Calculated properties

* bixbyite Y2O3, Ca_Y-F_O associate, defect charge -1, S = 1/2, Y position (6 × O, d_avg = 2.28 Å), ~C1 point symmetry: PBEsol on HSE06 geometries N↑ − N↓ summed over all Ca atoms 0.00 electrons, N↑ − N↓ summed over all F atoms 0.08 electrons, N↑ − N↓ summed over all O atoms 0.36 electrons, N↑ − N↓ summed over all Y atoms 0.56 electrons
* monoclinic HfO2, Ca_Hf-Nb_Hf associate, -2 charge state, S = 1/2, symmetry close to C1: PBEsol on HSE06 geometries N↑ − N↓ summed over all Ca atoms 0.00 electrons, N↑ − N↓ summed over all Hf atoms 0.10 electrons, N↑ − N↓ summed over all Nb atoms 0.66 electrons, N↑ − N↓ summed over all O atoms 0.24 electrons